First-principles data

rhombohedral Cs₂Pd₃ZrF₁₂ (R-3m)
functional: r2SCAN
computed least direct gap: 1.24 eV

tetragonal Sr₂SiP₄ (I-42d)
functional: DD-r²SCANH with spin-orbit coupling
excess of the least direct gap over the band gap by DD-r2SCANH: 0.09 eV

monoclinic AgTe₃ (P2₁/c)
functional: r2SCAN
computed least direct gap: 0.33 eV

orthorhombic Co(ClO₂)Cl₂ (Cmcm)
functional: r²SCAN+U
density: 2.68 g/cm³
energy above competing phases: 89 meV/atom

tetragonal ScMn₂P₂ (I4/mmm)
functional: r2SCAN
energy of formation: -0.88 eV per atom

2H-strontium nickelate
functional: r²SCAN+U
density: 5.44 g/cm³

stetindite (cerium(IV) silicate), no spin
functional: PBE
density: 4.94 g/cm³
cohesive energy: 6.65 eV/atom

monoclinic Ca₃U₂O₉ (C2/c)
functional: r²SCAN+rVV10
energy of formation: -3.27 eV per atom

orthorhombic LiNiCrO₄ (Imma)
functional: r2SCAN
net moment: 0.14 μB per atom

orthorhombic lanthanum hafnium oxynitride (Ima2)
functional: an optimally tuned hybrid (PBE-based, with a spin-orbit correction)
computed excess of the least direct gap over the band gap, by the optimally tuned hybrid: 0.05 eV

hexagonal OsIrB₂ (P-6m2)
functional: r2SCAN
energy of formation: -0.22 eV per atom

hexagonal HfMn₆Sn₆ (P6/mmm)
functional: r2SCAN
density: 8.35 g/cm³
energy above competing phases: 13 meV/atom
cohesive energy: 3.58 eV/atom
states at Fermi level: 0.77 per eV per atom

monoclinic Pb₂Au₄SeS₃ (C2)
functional: HSE06
computed least direct gap: 2.02 eV

spinel CoCr2O4 (Fd-3m), double counting: following, kelvin: 600
functional: PBEsol+DMFT at 600 K
magnetic ions' share of the states at the poorer edge of the gap by DMFT, taken as 0 if there is no gap or a wide band sets it: 38 %
mean lasting moment of the Co atoms by DMFT: 2.9 μB

orthorhombic ordered LiBr₀.₂Cl₀.₈ (Cmc2₁)
functional: PBE
volume: 21.9 Å³ per atom

Rb2CoVCl6 (Pnnm)
functional: r2SCAN
largest atomic moment: 2.42 μB
magnetisation: 0.00 T
lead of parallel spins over the best other order: -155 meV per magnetic atom

CsFe2As2 (I4/mmm)
functional: LDA
remark: the magnetic order is undecided
largest atomic moment: 0.68 μB
magnetisation: 0.14 T
size of the spin polarisation at Fermi level: 63 %
lead of parallel spins over the best other order: 0.0 meV per magnetic atom

cubic La₂Pd₆Ge (Fm-3m)
functional: r2SCAN
energy of formation: -0.83 eV per atom

Ta4PtB4 (Pmmn)
functional: PBE
net moment: 0.00 μB per atom

orthorhombic U₃Fe₄Ge₄ (Immm)
functional: PBE
largest atomic moment: 1.76 μB
magnetisation: 0.04 T
size of the spin polarisation at Fermi level: 65 %

Be3(BO3)F3 (Cmc21)
functional: DD-r²SCANH
computed band gap: 12.29 eV

tetragonal BaPd₂B₂C (I4/mmm)
functional: r2SCAN
net moment: 0.00 μB per atom

monoclinic LiMnF₃ (P2₁)
functional: r2SCAN
net moment: 0.50 μB per atom

orthorhombic Rb₂NiP₂ (Pnma)
functional: r2SCAN
density: 3.50 g/cm³
energy above competing phases: 13 meV/atom
cohesive energy: 3.14 eV/atom